{"formula": "Si7Ge", "sg": "I-42m", "xc": "PET-OMat-S (machine-learned potential)", "V/N [Å³/atom]": 20.8}
{"formula": "orthorhombic La₃YS₄", "sg": "Cmmm, No. 65", "xc": "r2SCAN+SOC", "V/N [Å³/atom]": 24.4}
{"formula": "tetragonal V₂IrCu", "sg": "P4/mmm, No. 123", "xc": "MACE-MPA-0 (machine-learned potential)", "V/N [Å³/atom]": 13.5}
{"formula": "monoclinic CdAlSiN₃", "sg": "P2₁, No. 4", "xc": "SevenNet-l3i5 (machine-learned potential)", "V/N [Å³/atom]": 11.6}